DFT results

With r²SCAN, we obtain for BaP3 (P21/c) an electronic contribution to the dielectric constant from r2SCAN of 9.01.
Calculations on BeCN2 (P6_3mc) with r2SCAN+rVV10 yield a density ρ of 2.28 g/cm^3 and an atomization energy per atom of 5.81 eV atom⁻¹.
With r2SCAN+rVV10, we obtain for tellurium dioxide (P-3) a total magnetic moment per atom of 0.00 Bohr magnetons per atom.
Calculations on KNiAs (potassium nickel arsenide) (P4/nmm) with r2SCAN+rVV10 yield a density ρ of 4.48 g/cm^3, an atomization energy per atom of 3.34 eV atom⁻¹ and a DOS(E_F) of 0.755 per eV per atom.
With r²SCAN, we obtain for AuSnAs (gold tin arsenide) (C2) a V/N of 25.2 A^3/atom.
Calculations on intermetallic Gd2Rh4CdPb (P4/mmm) with r²SCAN yield a calculated VBM–CBM gap of 0.00 eV.
With r2SCAN+rVV10, we obtain for Cs3MnBr5 (Cmcm) a formation energy of -1.76 eV atom⁻¹.
With r²SCAN, we obtain for BePO3F (P1) a calculated lowest direct bandgap of 7.22 eV.